DFT results

TaBe in Cmcm, No. 63, (100)-oriented surface | DFT (PBEsol) | workfunction 4.18 eV
Hf4Zn2O in C2/m, No. 12, (20-1)-oriented surface | r2SCAN meta-GGA | workfunction 3.57 eV
Fe13Ge2 in C2/m, No. 12, (801)-oriented surface | r2SCAN meta-GGA | workfunction 4.69 eV
Nb2CuSi2 in P4/mbm, No. 127, (210)-oriented surface | r2SCAN meta-GGA | workfunction 3.86 eV
BaAu5 in P6/mmm, No. 191, (21-31)-oriented surface | r2SCAN meta-GGA | workfunction 3.86 eV
SrPdCu in Pnma, No. 62, (102)-oriented surface | r2SCAN meta-GGA | workfunction 2.68 eV
TiGaAl2 in I4/mmm, No. 139, (112)-oriented surface | r2SCAN meta-GGA | workfunction 4.15 eV
LaIr3Ga2 in P6/mmm, No. 191, (10-11)-oriented surface | r2SCAN meta-GGA | workfunction 4.44 eV
Pd3B in Pnma, No. 62, (021)-oriented surface | RPBE | workfunction 4.58 eV
La2Cu2Sn in Cmmm, No. 65, (010)-oriented surface | r2SCAN meta-GGA | workfunction 4.25 eV
YbMn2Sb2 in P-3m1, No. 164, (10-12)-oriented surface | r2SCAN meta-GGA | workfunction 4.13 eV
ThGa2 in I41/amd, (105) surface | r2SCAN meta-GGA | workfunction 4.00 eV